Simulation summary

When Li2LaAu(102) (Pmmn) is calculated with r2SCAN, the surface energy σ is 0.69 J/m^2.
We ran r2SCAN+rVV10 on Hg2SiF5(100) (Cm) and found that its surface energy σ is 0.44 J/m^2.
When the (100) surface of Ag2SiTe2Se (Cmc21) is calculated with r2SCAN, the surface energy σ is 0.10 J/m^2.
We ran r2SCAN+U on FeV3(PO4)6(01-12) (R3) and found that its surface energy σ is 0.93 J/m^2.
When MnFeAl(10-12) (P63/mmc) is calculated with r2SCAN, the surface energy σ is 1.85 J/m^2.
When Ti2NbBi(110) (P42/mmc) is calculated with r2SCAN, the surface energy σ is 1.46 J/m^2.
When Mg4NiIn(013) (Immm) (without spin polarization) is calculated with r2SCAN, the surface energy σ is 0.85 J/m^2.
We ran r2SCAN+D4 on the (0001) surface of GaTe (R3m) and found that its surface energy σ is 0.11 J/m^2.
We ran r2SCAN on Nb4Ru(001) (C2/m) and found that its surface energy σ is 2.60 J/m^2.
When the (010) surface of Ti5VC3 (C2/m) is calculated with r2SCAN, the surface energy σ is 2.70 J/m^2.
When HgAl2Te4(110) (I-4) is calculated with r2SCAN (remark: may be polar), the surface energy σ is 0.42 J/m^2.
When CsHoCdTe3(130) (Cmcm) is calculated with r2SCAN+rVV10, the surface energy σ is 0.39 J/m^2.
We ran r2SCAN+rVV10 on Mg7Au2In(103) (I4/mmm) and found that its surface energy σ is 0.94 J/m^2.
When ordered Mg0.5Cd0.25Zn0.25S(102) (I-42m) is calculated with r2SCAN+rVV10, the surface energy σ is 0.70 J/m^2.
When ilmenite cadmium titanium oxide(10-17) (R-3) is calculated with r2SCAN, the surface energy σ is 0.90 J/m^2.
We ran r2SCAN on NaNbO2(0001) (P63/mmc) and found that its surface energy σ is 1.16 J/m^2.
We ran r2SCAN on ordered Mg0.25Hg0.25Zn0.5Se(001) (I-4) and found that its surface energy σ is 0.38 J/m^2.
We ran r2SCAN on Ra3Ga3N5(10-1) (C2/c) (remark: may be polar) and found that its surface energy σ is 0.80 J/m^2.
When Cs2Rb2O(001) (Pbam) is calculated with r2SCAN+rVV10 (remark: perhaps lowered by a distortion), the surface energy σ is 0.09 J/m^2.
When Zr2PbC MAX phase(10-10) is calculated with r2SCAN, the surface energy σ is 1.48 J/m^2.
When Mn4Fe2Ga3(11-20) (P-3m1) is calculated with r2SCAN, the surface energy σ is 1.46 J/m^2.
We ran r2SCAN on Cu2BeSnTe4(111) (I-42m) and found that its surface energy σ is 0.39 J/m^2.
We ran r2SCAN+rVV10 on V5GeB2(112) (I4/mcm) and found that its surface energy σ is 3.54 J/m^2.
We ran r2SCAN on YMoN2(104) (Pnma) and found that its surface energy σ is 1.97 J/m^2.